{"compound": "NiTe2 (0001)/BaZnOS (001) contact", "method": "r2SCAN+rVV10 with HSE06 band edges", "remark": "this method failed a lab check: a barrier's change between two metals on one substrate", "n-type barrier height [eV]": 2.65, "p-type barrier height [eV]": 0.728}
{"compound": "P63/mmc Ti2AlC(0001) on Fm-3m HfO2(111)", "method": "r2SCAN+rVV10 with HSE06 band edges", "remark": "this method failed a lab check: a barrier's change between two metals on one substrate", "n-type barrier height [eV]": 1.14, "p-type barrier height [eV]": 4.30}
{"compound": "Au(111) on YF3(111) (β-YF3 structure)", "method": "r2SCAN+rVV10 with HSE06 band edges", "n-type barrier height [eV]": 4.85}
{"compound": "AlB2 (0001)/La2Zr2O7 (110) contact", "method": "r2SCAN+rVV10 with HSE06 band edges", "remark": "this method failed a lab check: a barrier's change between two metals on one substrate", "n-type barrier height [eV]": 1.32, "p-type barrier height [eV]": 4.23}
{"compound": "HfTe2 (0001)/CaMg2Bi2 (0001) contact", "method": "r2SCAN+rVV10 with HSE06 band edges", "remark": "this method failed a lab check: a barrier's change between two metals on one substrate", "n-type barrier height [eV]": 1.21}
{"compound": "Pm-3m FeCo(110) on P21/c Pb2O3(100)", "method": "r2SCAN+rVV10 with HSE06 band edges", "remark": "this method failed a lab check: a barrier's change between two metals on one substrate", "n-type barrier height [eV]": 0.930, "p-type barrier height [eV]": 1.06}
{"compound": "Ta (110)/AlF3 (10-14) contact, fit 2", "method": "r2SCAN+rVV10 with HSE06 band edges", "remark": "this method failed a lab check: a barrier's change between two metals on one substrate", "n-type barrier height [eV]": 3.67, "p-type barrier height [eV]": 7.08}
{"compound": "Pm-3m FeNi3(111) on R-3 ZnTiO3(0001)", "method": "r2SCAN+rVV10 with HSE06 band edges", "remark": "this method failed a lab check: a barrier's change between two metals on one substrate", "n-type barrier height [eV]": 1.68, "p-type barrier height [eV]": 3.08}
{"compound": "VTc (100)/LaAsTe (101) contact", "method": "r2SCAN+rVV10 with HSE06 band edges", "remark": "this method failed a lab check: a barrier's change between two metals on one substrate", "n-type barrier height [eV]": 0.251, "p-type barrier height [eV]": 0.204}
{"compound": "PdSb2 (110)/RbHoSe2 (10-14) contact", "method": "r2SCAN+rVV10 with HSE06 band edges", "remark": "this method failed a lab check: a barrier's change between two metals on one substrate; 4f levels left out", "n-type barrier height [eV]": 1.28, "p-type barrier height [eV]": 1.29}
{"compound": "P21/c Pt5Se4(001) on Pn-3m Ag2O(110)", "method": "r2SCAN+rVV10 with HSE06 band edges", "remark": "this method failed a lab check: a barrier's change between two metals on one substrate", "n-type barrier height [eV]": 0.450, "p-type barrier height [eV]": 0.580}
{"compound": "I41/amd Sn(100) on F-43m ZnTe(110)", "method": "r2SCAN+rVV10 with HSE06 band edges", "remark": "this method failed a lab check: a barrier's change between two metals on one substrate", "n-type barrier height [eV]": 1.33, "p-type barrier height [eV]": 0.701}
{"compound": "Fd-3m LaRh2(110) on Cmc21 ZrGeTe4(010)", "method": "r2SCAN+rVV10 with HSE06 band edges", "remark": "this method failed a lab check: a barrier's change between two metals on one substrate", "n-type barrier height [eV]": 0.158, "p-type barrier height [eV]": 0.480}
{"compound": "Pt (100)/ML ZrS3 contact", "method": "r2SCAN+rVV10 with HSE06 band edges", "remark": "the sheet didn't stay whole; this method failed a lab check: a barrier's change between two contacts, against spectra", "n-type barrier height [eV]": 0.358, "p-type barrier height [eV]": 1.67}
{"compound": "Im-3m Ta(110) on Fm-3m MgO(100), fit 2", "method": "r2SCAN+rVV10 with HSE06 band edges", "remark": "this method failed a lab check: a barrier's change between two metals on one substrate", "n-type barrier height [eV]": 2.88, "p-type barrier height [eV]": 3.82}
{"compound": "ScSi (001)/CaCO3 (10-14) contact", "method": "r2SCAN+rVV10 with HSE06 band edges", "remark": "this method failed a lab check: a barrier's change between two metals on one substrate", "n-type barrier height [eV]": 2.78, "p-type barrier height [eV]": 4.36}
{"compound": "RuO2 (100)/BaF2 (110) contact", "method": "r2SCAN+rVV10 with HSE06 band edges", "remark": "this method failed a lab check: a barrier's change between two metals on one substrate", "n-type barrier height [eV]": 3.15, "p-type barrier height [eV]": 5.68}
{"compound": "NdZn (110)/SrMg2N2 (10-11) contact", "method": "r2SCAN+rVV10 with HSE06 band edges", "remark": "this method failed a lab check: a barrier's change between two metals on one substrate; 4f levels left out", "n-type barrier height [eV]": 0.934, "p-type barrier height [eV]": 2.01}
{"compound": "I4/mmm HfH2(101) on P-421m AgYTe2(100)", "method": "r2SCAN+rVV10 with HSE06 band edges", "remark": "this method failed a lab check: a barrier's change between two metals on one substrate", "n-type barrier height [eV]": 0.659, "p-type barrier height [eV]": 0.778}
{"compound": "Ni2Si (101)/SrZn2P2 (0001) contact", "method": "r2SCAN+rVV10 with HSE06 band edges", "remark": "this method failed a lab check: a barrier's change between two metals on one substrate", "n-type barrier height [eV]": 0.669, "p-type barrier height [eV]": 0.776}
{"compound": "a-Ta0.8Hf0.2O2.4/GaN heterojunction", "method": "r2SCAN with hybrid band edges", "remark": "a learned potential made the glass; this method failed a lab check: barrier for electrons", "conduction band offset of Ta0.8Hf0.2O2.4 with respect to GaN [eV]": 1.30}
{"compound": "MnSi/GaSb (110) Schottky contact", "method": "r2SCAN with HSE06 band edges", "remark": "this method failed a lab check: a barrier's change between two contacts on one III–V crystal; this method failed a lab check: a barrier's change between two nitrides or other such compounds on Si or Ge", "n-type barrier height [eV]": 0.125, "p-type barrier height [eV]": 0.412}
{"compound": "NbSe3 (10-2)/RbNdS2 (0001) contact", "method": "r2SCAN+rVV10 with HSE06 band edges", "remark": "this method failed a lab check: a barrier's change between two metals on one substrate; 4f levels left out", "n-type barrier height [eV]": 2.78, "p-type barrier height [eV]": 0.292}
{"compound": "NiAl (110) on HfO2 (111) (baddeleyite type)", "method": "r2SCAN+rVV10 with HSE06 band edges", "n-type barrier height [eV]": 1.67}